First-principles data

tetragonal CaNiSb₂ (#129), (100) surface, t_film = 10.8 Å | r2SCAN+rVV10 (remark: doubtful) | electronic density of states near the Fermi level (within about 0.2 eV): 0.613 states/eV per atom
tetragonal Y₂ScCu₃ (#123), (101) surface, t_film = 12.7 Å | SG4 | calculated energy band gap: 0.00 eV